[rSCAN] TaMoS₂Se₂ (space group #187): density of states within about 0.2 eV of the Fermi energy = 0.420 states/eV per atom
[GGA-PBEsol] TiSe₂, 2D form, with the lattice vectors of TaSe₂: density of states within about 0.2 eV of the Fermi energy = 0.322 states/eV per atom
[LDA] PbSiP₂ (space group #156), biaxially strained by -1% in the (0001) plane: density of states within about 0.2 eV of the Fermi energy = 0.106 states/eV per atom
[r²SCAN] ThAu2 (space group P6/mmm): density of states within about 0.2 eV of the Fermi energy = 0.559 states/eV per atom, mean Fermi velocity ⟨vF⟩ = 5.111 10⁵ m/s